Compound & Symmetry & Method & Length of lattice vector a [angstrom] & c-axis lattice parameter [angstrom] & Density [g/cm³] & Average nearest-neighbour interatomic distance [angstrom] & Shortest Ag nearest-neighbour distance [angstrom] & Longest Ag–X distance (X = first-shell neighbor) [angstrom] \\
\hline
rhombohedral AgNi & No. 166 & GGA-PBE & 2.741 & 13.22 & 9.652 & 2.712 & 2.712 & 2.741 \\